formula, space group, system, method, remark, result
gaseous Zr(NMe2)3(OSiH3), -, name: tris(dimethylamido)(siloxo)zirconium, binary-encounter-Bethe (BEB) theory on Hartree-Fock orbitals with an ωB97M-V threshold, not checked against measurements, peak electron-impact TICS 32.7 Å²; electron ionization (EI) cross-section peak energy 76 eV
OH⁻-induced splitting of Cd(OH)(H2O)2-SH (CdS model cluster) at its Cd–S bond under aqueous conditions, -, "explicit solvation by 3 extra waters, 1 molar etchant, hydrolytic mechanism", PBE0-D3(BJ)/SMD//B3LYP-D4, "this method missed its lab check; the metal has fewer neighbors than in many solids, so may react far more easily than its film; the metal may hold too few waters; ωB97M-V's barriers on metals are below measured ones", "Gibbs free energy barrier at 25 °C (largest rise from the reactants or any preceding minimum) 61.8 kJ/mol; log₁₀(k_TST/s⁻¹) per bond (25 °C, [etchant] = 1 M) 2.0"
amorphous indium gallium oxide with an atomic In:Ga ratio of 1:1, -, "H atom (neighbours In at 1.90 Å (which has 4 O), In at 1.94 Å (4 O); nearest O at 2.52 and 2.60 Å) at an O vacancy holding two H (charge 0; as two H on metals; the missing O was bonded to 3 In and 1 Ga; nearest metals In at 1.9 Å, In at 2.1 Å, Ga at 2.4 Å, In at 2.5 Å and In at 3.9 Å)", HSE06 on r2SCAN geometries, "such values missed their lab check, which had only other elements; a learned potential made the glass", ²H NMR quadrupolar coupling parameter C_Q 0.049 MHz; ηQ 0.27
a shorted capacitor of polar (Pca21) HfO2 (001) between B-ended ZrB2(0001) electrodes, -, "8 cation planes thick, AlB2-type ZrB2 strained to fit the film, abrupt single-domain model, polarization counted from cubic fluorite", LDA on r2SCAN+rVV10 geometries, the same calculation in r2SCAN+rVV10 missed its lab check; includes any change in the interface's bonding, Φn(P away from electrode) − Φn(P toward electrode) -1.06 eV
ordered Hf0.5Zr0.5O2, "Pc, No. 7", "scandium-hydrogen pair (Sc_Hf–H_i), polar orthorhombic phase, Hf and Zr in alternate (001) planes, charge -2, atom: O with 2 Zr at 2.10 to 2.40 Å, 1 Sc at 2.14 Å, 1 Hf at 2.22 Å and 3 O at 2.49 to 2.55 Å, 2.1 Å from the defect", HSE06 ΔSCF on r2SCAN geometries, such values missed their lab check, O 1s BE shift referenced to the same crystallographic site in the pristine host -0.55 eV; O 1s binding energy minus its site-averaged value in the defect-free lattice -0.79 eV
GaSb, -, "vacancy-hydrogen pair (Va_Ga–H_i), charge -2, atom: Sb with 1 H at 1.70 Å and 3 Ga at 2.65 to 2.66 Å, 1.7 Å from the defect", r2SCAN ΔSCF, "such values missed their lab check, which had only other elements; one k-point can split like atoms by about 0.3 eV", "Sb 3d core-level shift relative to the perfect crystal -0.03 eV; initial-state component of the antimony 3d XPS chemical shift, referenced to the defect-free host -0.17 eV; screening contribution to the Sb 3d binding-energy shift with respect to the pristine crystal 0.14 eV"
MgO, "Fm-3m, No. 225", "lattice O atom given an initial recoil energy, T = 0 K, 184 atoms, CN = 6 (Mg), initial velocity along [0.63 1 -0.58], 40° off the PKA→bonded neighbor vector, impact parameter b = 0.9 Å to Mg 3.5 Å ahead", r2SCAN molecular dynamics, -, peak kinetic energy of any non-PKA atom (11.9 eV recoil) 1.1 eV; peak kinetic energy of any non-PKA atom (14.3 eV recoil) 1.3 eV; peak kinetic energy of any non-PKA atom (17.2 eV recoil) 1.6 eV; peak kinetic energy of any non-PKA atom (20.6 eV recoil) 1.9 eV; peak kinetic energy of any non-PKA atom (24.8 eV recoil) 4.1 eV; peak kinetic energy of any non-PKA atom (29.7 eV recoil) 8.7 eV
"H-adsorbed NbN(100) (θ = 15.5 H/nm², initially adsorbate-free surface)", -, "removal of one surface atom as NbH(g), 0.78 nm² surface cell", r2SCAN+rVV10, "not checked against measurements; a rebuilt layer, which a real surface needn't reach; an upper bound", "energy required for removal at the least strongly held site found, any ligands being taken from the surface 8.49 eV"
α-quartz SiO2, P3221, "C on Si's site next to Zr on Si's site, charge +1, spin 1/2, about C1 symmetry", r2SCAN on HSE06 geometries, -, combined contribution of all carbon atoms to the net spin magnetisation 0.00 electrons; combined contribution of all oxygen atoms to the net spin magnetisation 1.01 electrons; combined contribution of all silicon atoms to the net spin magnetisation -0.01 electrons; combined contribution of all zirconium atoms to the net spin magnetisation 0.00 electrons
the reaction AlH3(N(CH3)3)* → AlH3* + N(CH3)3* on Al/Ni-terminated NiAl(110) precovered with 2.1 PF3 per nm², -, 0.94 nm² cell, r2SCAN+rVV10//rev-vdW-DF2, "the same calculation in rev-vdW-DF2 missed its lab check on clean surfaces' barriers; only an estimate, as no saddle converged", "ETS − EIS, with the adsorbed reactant as initial state 0.94 eV; transition-state energy referenced to the vapor-phase reactant -1.55 eV"
[Bi(C6H4O7)(H2O)3]- (solvent: water), -, "distorted pentagonal pyramidal, singlet, ligand bound by 1 alcohol O and 2 carboxyl O; ligand, in any protonation state: citrate", ωB97M-V/SMD//B3LYP-D4 with no outer waters, -, highest occupied molecular orbital (HOMO) energy -9.439 eV; lowest unoccupied MO energy (orbital may be spatially diffuse) 0.747 eV; continuum solvation energy -467.3 kJ/mol; electric dipole moment with respect to the center of mass 28.53 D
CdTe, -, "arsenic-vacancy pair (As_Te–Va_Cd), global-minimum configuration found for each charge state", r2SCAN, not checked against measurements, "lowest diagonal component of the elastic dipole tensor in its principal axes, for charge state -2 and a Fermi level at the valence band edge (positive if it swells the crystal) -9.8 eV; P2 (principal elastic dipole components ordered P1 ≤ P2 ≤ P3, positive = expansive), q = -2, EF = E_VBM -8.0 eV; most positive principal value of the elastic dipole tensor for charge state -2, Fermi level pinned at the VBM (positive for an expansive defect) -8.0 eV"
ferroelectric LiTaO3, "R3c, No. 161", "cobalt replacing lithium, Δμi = 0 for all elements, relative to the elemental phases", rev-vdW-DF2 with HSE06 band edges, not checked against measurements, E_form (EF at midgap) 2.64 eV; most stable charge state with the Fermi level at midgap 2 e
surface reaction CH3CH(CH)O_ads → CH3CHCH_ads + O_ads on C54-type TiSi2(131) terminated by both Si and Ti atoms (axis convention a < b < c), -, -, rev-vdW-DF2, -, "transition-state C–O bond length for the bond being broken 2.07 Å; ν_imag of the transition state (magnitude, slab frozen) 259 cm^-1; total net Bader charge of the adsorbed species in the TS geometry -1.67 e; ZPE difference between transition state and initial state -0.05 eV"
"hydrogenated amorphous silicon, with 10% H (modelled as H12Si108)", -, "reaction Si-Si + HBr → Si-Br + H-Si of one molecule with one Si-Si bond, at one 2.43 Å bond picked for a low transition state, with the attacked Si bonded to 4 Si, and the leaving Si to 4 Si at angles of 94°, 104° and 126° to the bond", rev-vdW-DF2 on r2SCAN+rVV10 geometries, "barely checked against measurements; a learned potential made the glass; probably about 0.2 eV too low, to judge by coupled cluster on molecules", energy barrier relative to the most stable pre-reaction complex at the bond 0.27 eV
gas-phase dissociative ionization e⁻ + Zr(GeH3)(NMe2)3 → Zr(NMe2)3⁺ + GeH3 + 2 e⁻, -, -, ωB97M-V//ωB97X-D3(BJ), not checked against measurements, thermochemical threshold Eth(0 K) 8.09 eV
"MFM capacitor at 0 V (ferroelectric: Pca21 Hf0.5Zr0.5O2 (111), both electrodes: Rh (111))", -, "6 cation planes thick, ordered alloy, fcc Rh strained to fit the film, abrupt single-domain model, polarization counted from cubic fluorite, with 1 O added for each outermost cation at its top interface, polarized away from the top interface", r2SCAN+rVV10, not checked against measurements, film-center-to-bulk ratio of out-of-plane polarization 70 %
zinc-blende SiC, -, "cobalt replacing silicon, 3C polytype, charge 0, spin 1/2, about Cs symmetry, nucleus: Co with 4 C at 1.93 to 1.94 Å, part of the defect and with the most spin", PBEsol on HSE06 geometries, another electronic state than HSE06's, spin density integrated over the atom's Voronoi cell 0.481 electrons
Hf, P63/mmc, "interstitial C, most stable site, C next to 6 Hf, C taken from diamond", PBEsol on rescaled r2SCAN geometries, the same calculation in r2SCAN missed its lab check on heats of solution, E_sol (no ZPE) -1.80 eV
amorphous In-Ga-Zn oxide (In:Ga:Zn = 1:3:2), -, "O atom (neighbours Ga at 1.85 Å (which has 4 O), Ga at 1.88 Å (4 O), Zn at 1.96 Å (4 O); 3.54 Å from the defect) at an O vacancy (charge 0; the missing O was bonded to 1 Ga and 3 Zn; nearest metals Zn at 1.2 Å, Ga at 1.4 Å, Zn at 3.0 Å, Zn at 3.2 Å and Ga at 3.2 Å), 1 eV broadening, energy scale calibrated to ZnO's measured peak", r2SCAN with a full core hole, not checked against measurements; a learned potential made the glass; includes a lasting rearrangement of the glass, O K-edge XAS peak cross-section (1st of 2 peaks) 1.31 Mb; cross section at the 2nd of 2 maxima in the O K-edge NEXAFS 0.43 Mb
"NH/TiN(111) (1 ML, bulk-continuation N sites)", -, "surface Ti atom (bonded to 3 N, and to O of the adsorbate; 0.7 Å above the adsorbate-free surface's top heavy atom) beside intact adsorbed OH, 1.08 nm⁻² coverage", r2SCAN+rVV10, an idealized termination; a bond of the surface opens, titanium–nitrogen bond length 1.91 Å; interatomic distance of the Ti-O bond (substrate to adsorbate) 1.82 Å
amorphous indium gallium oxide with an atomic In:Ga ratio of 1:5, -, "O atom (bonded to 3 Ga; 3.80 Å from the defect) at an O vacancy holding one H (charge +1; as H on metal; the missing O was bonded to 3 Ga; nearest metals Ga at 2.0 Å, Ga at 2.1 Å, Ga at 2.2 Å, In at 3.5 Å and In at 3.7 Å)", r2SCAN, "not checked against measurements; a learned potential made the glass; without the cell's charged background, about 0.2 eV higher per unit of positive charge; with the core hole its sign may differ", initial-state oxygen 1s core-electron binding energy minus its mean value in the film without defects 0.51 eV; initial-state O 1s core-level shift (CLS) from the same atom's binding energy in the pristine structure 0.07 eV
Ru(0001) with 4.0 I per nm² on its terrace, -, "etch step *RuI + *I → RuI2(g) (the Ru is an adatom, and takes I from the terrace), 1.01 nm² cell", r2SCAN+rVV10, -, zero-point correction to the activation barrier -0.01 eV
the reaction Ir(EtCp)(CO)2* → Ir(cyclo[C(CHCH3)CHCHCHCH])(CO)2* + H* on Ir(111) precovered with 5.6 NH per nm², -, 1.61 nm² cell, rev-vdW-DF2, "this method missed its lab check on clean surfaces' barriers; the layer rearranges into a higher form than its reference, and a lower one may exist; an adsorbate's ring lies on the surface, and has nearly left its metal; the layer has a lower arrangement that the search missed; the search may have missed a lower arrangement of the layer", "ETS − EIS, with the adsorbed reactant as initial state 0.73 eV"